First-principles data

When the reaction C4H11O3Si* + H2 → Si(nBu)(OH)3 + H* at a full inhibitor layer of butyltrihydroxysilane (bound by Si(nBu)(OH)3 → SiC4H11O3* + ½ H2; 5.4 per nm²) on bare W(110) (1.48 nm² cell) is calculated with rev-vdW-DF2//r2SCAN+rVV10 (remark: r2SCAN+rVV10 missed its lab check on layers' densities and losses; a higher saddle may lie on the way), the transition-state energy (relative to the separated reactants) is 1.49 eV and the largest barrier from a minimum on the path itself is 1.53 eV.

We ran optB88-vdW//r2SCAN+rVV10 on tris(cyclopentadienyl)lanthanum adsorbed on a full inhibitor layer of (dimethylamino)trimethylsilane (bound by SiMe3(NMe2) + H* → SiC3H9* + C2H7N; 2.5 per nm²), less one molecule per cell, on a-HfO₂ (6.7 OH/nm²) (1.19 nm² supercell) (remark: not checked against measurements; one patch of a glass that a learned potential made) and found that its molecular adsorption energy (negative if bound) is -1.52 eV.

We ran transition-state theory on optB88-vdW//r2SCAN+rVV10 on the reaction O-[C5H10F3Si]* + Ru(EtCp)2 → O-Ru(EtCp)* + [C5H10F3Si]EtCp (Ru(EtCp)2 = bis(ethylcyclopentadienyl)ruthenium) at a full inhibitor layer of (dimethylamino)dimethyl(3,3,3-trifluoropropyl)silane (bound by SiMe2(C2H4CF3)(NMe2) + H* → SiC5H10F3* + C2H7N; 2.1 per nm²), less one molecule per cell, on a-SiO₂ (4.1 OH/nm²) (supercell area 1.45 nm², p_gas = 10 Pa) (remark: not checked against measurements; a higher saddle may lie on the way; an unconfirmed saddle; one patch of a glass that a learned potential made; the slab has a lower form; with estimated vibrations) and found that its log10 of the rate constant of the reaction from the adsorbed state in s⁻¹ (250 °C) is -25.4.

We ran transition-state theory on rev-vdW-DF2//r2SCAN+rVV10 on (1-ethyl-1,4-cyclohexadiene)(ethylbenzene)ruthenium adsorbed on a full inhibitor layer of acetic acid (bound by AcOH → C2H3O2* + ½ H2; 6.7 per nm²) on clean Cu(111) (supercell area 1.48 nm², p_gas = 10 Pa) (remark: not checked against measurements; with estimated vibrations) and found that its log10 of the equilibrium fractional coverage by the intact molecule, ignoring reactions (250 °C) is -11.3.

When the reaction RuCpEt(CO)2 → Ru(C5H5)(CO)2* + Et* (RuCpEt(CO)2 = dicarbonyl(cyclopentadienyl)(ethyl)ruthenium) at a full inhibitor layer of bis(dimethylamino)dimethylsilane (bound by SiMe2(NMe2)2 → SiC4H12N* + C2H6N*; 1.1 per nm²), less one molecule per cell, on clean TiN(100) surface (1.78 nm² supercell) is calculated with r2SCAN+rVV10 (remark: its electronic state is in doubt), the reacting Ru-C distance at the transition state is 2.70 Å and the reacting C-Ti distance at the transition state is 2.41 Å.

We ran r2SCAN+rVV10 on the reaction C9H22NO3Si* → C9H21NO3Si + H* at a full inhibitor layer of (3-aminopropyl)triethoxysilane (bound by APTES → SiC9H22NO3* + ½ H2; 1.3 per nm²) on clean Ru(0001) (1.57 nm² supercell) and found that its zero-point correction to the activation barrier is -0.15 eV.

When H2 adsorbed on AlN(0001), with NH2 on three in four of the top Al atoms and NH3 on the rest, carrying the product of Mo(MeCp)(CO)2(NO) → Mo(MeCp)(CO)(NO)* + CO (1.00 nm² cell) is calculated with optB88-vdW//r2SCAN+rVV10 (remark: not checked against measurements; the polar slab has an unscreened field), the molecular adsorption energy (negative if bound) is -0.15 eV.

When the reaction Hf(NMe2)4 → C8H23HfN4* + H* (by C-H scission; Hf(NMe2)4 = tetrakis(dimethylamido)hafnium) at a full inhibitor layer of acetic acid (bound by AcOH → C2H3O2* + ½ H2; 7.2 per nm²), less one molecule per cell, on clean Pt(111) (supercell area 1.67 nm², p_gas = 10 Pa) is calculated with transition-state theory on r2SCAN+rVV10 (remark: not checked against measurements; from a constrained structure, not a true saddle; with estimated vibrations), the Arrhenius activation energy of the reaction from the adsorbed state (250 °C) is 1.41 eV, the log10 of the prefactor of the reaction from the adsorbed state in s⁻¹ (250 °C) is 13.1, the log10 of the rate constant of the reaction from the adsorbed state in s⁻¹ (250 °C) is -0.4 and the log10 of the reaction probability per collision (250 °C) is -11.4.

We ran transition-state theory on HSE06-D3(BJ)//r2SCAN+rVV10 on tricarbonyl(trimethylenemethane)ruthenium adsorbed on a full inhibitor layer of (dimethylamino)trimethylsilane (bound by SiMe3(NMe2) + H* → SiC3H9* + C2H7N; 2.8 per nm²), less one molecule per cell, on wurtzite-phase ZnO(0001) hydroxylated to a coverage of 5.6 bridge-bonded OH per nm² (supercell area 1.44 nm², p_gas = 10 Pa) (remark: not checked against measurements; the polar slab has an unscreened field; with estimated vibrations) and found that its log10 of the equilibrium fractional coverage by the intact molecule, ignoring reactions (250 °C) is -6.2.

We ran transition-state theory on rev-vdW-DF2//r2SCAN+rVV10 on Mo(CO)6 adsorbed on a full inhibitor layer of HCOOH (bound by HCOOH → CHO2* + ½ H2; 7.2 per nm²), less one molecule per cell, on clean Mo(110) (supercell area 1.54 nm², p_gas = 10 Pa) (remark: not checked against measurements; with estimated vibrations) and found that its log10 of the equilibrium fractional coverage by the intact molecule, ignoring reactions (250 °C) is -9.0.

When tricarbonyl(cycloheptatriene)molybdenum adsorbed on hydroxylated monoclinic ZrO2(-111), with 4.5 bridging OH per nm² (1.33 nm² cell) is calculated with r2SCAN+rVV10 (remark: a lower, reacted state exists; includes a rearrangement of the surface), the shortest distance from the molecule's O to the surface's Zr is 2.47 Å, the shortest distance from the molecule's O to the surface's H is 2.22 Å and the net Bader charge of the adsorbed molecule is -0.01 e.